Computed values

According to optB88-vdW//rev-vdW-DF2, SiH₂CH₂CHCH₂* dissociation to CH₂CHCH₂* + SiH₂* on CoSi₂(111)-Si (remark: not checked against measurements) has a reaction energy relative to isolated adsorbed species, without coadsorbate interactions of -0.01 eV.